Crystal  Symmetry  Case  Functional  Remark  Result
MnNiCl6  P-31m  neutral H interstitial, 24-atom cell  rVV10  -  net μ_spin per cell 16 μB; largest atomic spin magnetic moment 3.474 μB
beta-V2O5  -  lead atom occupying a vanadium lattice site (4-fold site), 1/8 substitution  vdW-DF2  -  net μ_spin per cell 1 μB; largest atomic spin magnetic moment 0.659 μB
1T-PtS2  -  vanadium atom occupying a platinum lattice site, dopant: V, 25%  r²SCAN+rVV10  doubtful: the moment doesn't fit the electron count, so bands are partly filled on this k-mesh  net μ_spin per cell 1.279 μB; largest atomic spin magnetic moment 1.502 μB
ordered GaAs0.8Sb0.2  I-4  neutral gallium-on-antimony antisite defect, 40-site supercell  GGA-PBEsol  doubtful  net μ_spin per cell 0.165 μB; largest atomic spin magnetic moment 0.021 μB
MgZnSiO4  C2/m  B substituting for Si, 1 in 4  r²SCAN+D3(BJ)  -  net μ_spin per cell 1 μB; largest atomic spin magnetic moment 0.268 μB
ordered Cs0.4Li0.6I  C2/m  tellurium atom occupying an iodine lattice site (3-fold site), dopant: Te, 20%  vdW-DF-cx  -  net μ_spin per cell 1 μB; largest atomic spin magnetic moment 0.765 μB
SrCa3O4  Pm-3m  Na substituting for Sr, 1 in 4  r²SCAN+D3(BJ)  -  net μ_spin per cell 1 μB; largest atomic spin magnetic moment 0.112 μB
CaInAlF6  P312  neutral interstitial hydrogen atom, 27-site supercell  r²SCAN  -  net μ_spin per cell 1 μB; largest atomic spin magnetic moment 0.209 μB
M-type GdTaO4  -  nitrogen atom occupying an oxygen lattice site (3-fold site), 1/16 substitution  GGA-PBEsol  -  net μ_spin per cell 29 μB; largest atomic spin magnetic moment 6.874 μB
GaAl2B2As5  R3m  lead atom occupying a gallium lattice site, 1/4 substitution  LDA  doubtful: the moment doesn't fit the electron count, so bands are partly filled on this k-mesh  net μ_spin per cell 0.556 μB; largest atomic spin magnetic moment 0.186 μB
β-Li3TaO4  -  cobalt atom occupying a lithium lattice site (site 3 of 3), 1/12 substitution  r²SCAN  -  net μ_spin per cell 2 μB; largest atomic spin magnetic moment 1.963 μB
LaAgSeTe  P2_1/c  cobalt atom occupying a silver lattice site, dopant: Co, 25%  r²SCAN+rVV10  -  net μ_spin per cell 2 μB; largest atomic spin magnetic moment 1.879 μB
YInV2O8  I-4m2  titanium atom occupying a vanadium lattice site (site 2 of 2), 1/8 substitution  LDA  doubtful  net μ_spin per cell 0.000 μB; largest atomic spin magnetic moment 0.000 μB
α-GeSe  -  manganese atom occupying a germanium lattice site, 1/16 substitution  SOGGA11  -  net μ_spin per cell 5 μB; largest atomic spin magnetic moment 4.264 μB
wurtzite-derived MgGeN2  -  tungsten atom occupying a magnesium lattice site, 1/8 substitution  vdW-DF-C09  -  net μ_spin per cell 2 μB
TiMo3S7Te  P3m1  scandium atom occupying a molybdenum lattice site (site 3 of 3), 1/9 substitution  HSE06  -  net μ_spin per cell 2.426 μB; largest atomic spin magnetic moment 0.500 μB